Computed values

Fe3NiN (Pm-3m) by PBEsol -> average volume per atom 10.3 Å^3/atom